## Co₂CrTi₃(PO₄)₆ in R3
r²SCAN+U results
average volume per atom: 12.1 Å3/atom

## SrGa₂Te₄ in Cccm
r²SCAN+rVV10 results
average Sr Bader charge: 1.51 e
average Ga Bader charge: 0.71 e
average Te Bader charge: -0.73 e